Compound	Symmetry	Functional	Remark	Result
WNi3Mg2	P4/mmm	SevenNet-0 (machine-learned potential)	doubtful: it relaxed to a cell whose proportions differ from the given one's by over 8%	G_VRH 29.91 GPa; isotropic Young's modulus in the Voigt–Reuss–Hill (VRH) scheme 83.43 GPa; C11 154.0 GPa; C12 107.2 GPa; C13 131.6 GPa; C33 157.2 GPa
AgCu3Pt2	P3m1	PET-OMat-S (machine-learned potential)	-	G_VRH 60.17 GPa; isotropic Young's modulus in the Voigt–Reuss–Hill (VRH) scheme 160.8 GPa; C11 278.4 GPa; C12 121.1 GPa; C13 104.1 GPa; C33 255.6 GPa
VCr3B8	P6/mmm	MACE-MPA-0 (machine-learned potential)	-	G_VRH 197.3 GPa; isotropic Young's modulus in the Voigt–Reuss–Hill (VRH) scheme 471.9 GPa; C11 622.5 GPa; C12 130.9 GPa; C13 109.2 GPa; C33 424.2 GPa
RhAlI6	C2	SevenNet-0+D3(BJ) (machine-learned potential)	-	G_VRH 9.30 GPa; isotropic Young's modulus in the Voigt–Reuss–Hill (VRH) scheme 23.88 GPa; Voigt-Reuss-Hill Poisson ratio ν_VRH 0.284